First-principles data

r2SCAN meta-GGA run on HfPdGa2 in Cmcm finished: electric field gradient (EFG) Vzz at hafnium nuclei = -3.20 ×10²¹ V/m², Hf quadrupolar asymmetry parameter ηQ = 0.28, Hf quadrupolar coupling magnitude = 261 MHz, highest Hf NQR frequency = 55.5 MHz, electric field gradient (EFG) Vzz at palladium nuclei = 4.61 ×10²¹ V/m², Pd quadrupolar asymmetry parameter ηQ = 0.26
r2SCAN meta-GGA run on Nb₄ZnGa in No. 124 finished: electric field gradient (EFG) Vzz at niobium nuclei = 5.86 ×10²¹ V/m², Nb quadrupolar asymmetry parameter ηQ = 0.48, Nb quadrupolar coupling magnitude = 45.3 MHz, highest Nb NQR frequency = 7.41 MHz, electric field gradient (EFG) Vzz at zinc nuclei = 2.08 ×10²¹ V/m², Zn quadrupolar asymmetry parameter ηQ = 0.00
r²SCAN+rVV10 run on K₃La₂YSe₆ in No. 12 finished: electric field gradient (EFG) Vzz at lanthanum nuclei = 4.31 ×10²¹ V/m², La quadrupolar asymmetry parameter ηQ = 0.01, La quadrupolar coupling magnitude = 21.4 MHz, highest La NQR frequency = 4.60 MHz, electric field gradient (EFG) Vzz at yttrium nuclei = 0.88 ×10²¹ V/m², Y quadrupolar asymmetry parameter ηQ = 0.08
r2SCAN meta-GGA run on Ba₂Pd₆ZnAs in No. 12 finished: electric field gradient (EFG) Vzz at barium nuclei = 2.14 ×10²¹ V/m², Ba quadrupolar asymmetry parameter ηQ = 0.67, Ba quadrupolar coupling magnitude = 12.2 MHz, highest Ba NQR frequency = 6.56 MHz, electric field gradient (EFG) Vzz at zinc nuclei = -11.7 ×10²¹ V/m², Zn quadrupolar asymmetry parameter ηQ = 0.22
r2SCAN meta-GGA run on SrPd₄Sn₄ in No. 87 finished: electric field gradient (EFG) Vzz at strontium nuclei = 7.70 ×10²¹ V/m², Sr quadrupolar asymmetry parameter ηQ = 0.00, Sr quadrupolar coupling magnitude = 56.8 MHz, highest Sr NQR frequency = 9.47 MHz, electric field gradient (EFG) Vzz at palladium nuclei = -3.78 ×10²¹ V/m², Pd quadrupolar asymmetry parameter ηQ = 0.77
r2SCAN meta-GGA run on LaNi₃Zn₂ in No. 191 finished: electric field gradient (EFG) Vzz at lanthanum nuclei = 9.85 ×10²¹ V/m², La quadrupolar asymmetry parameter ηQ = 0.00, La quadrupolar coupling magnitude = 49.1 MHz, highest La NQR frequency = 10.5 MHz, electric field gradient (EFG) Vzz at nickel nuclei = -2.68 ×10²¹ V/m², Ni quadrupolar asymmetry parameter ηQ = 0.55
r2SCAN meta-GGA run on CaSbO₂At in No. 63 finished: electric field gradient (EFG) Vzz at astatine nuclei = 25.7 ×10²¹ V/m², At quadrupolar asymmetry parameter ηQ = 0.32
r2SCAN meta-GGA run on Rb₂KZrOF₅ in No. 107 finished: electric field gradient (EFG) Vzz at oxygen nuclei = -5.20 ×10²¹ V/m², O quadrupolar asymmetry parameter ηQ = 0.00, O quadrupolar coupling magnitude = 3.22 MHz, highest O NQR frequency = 0.966 MHz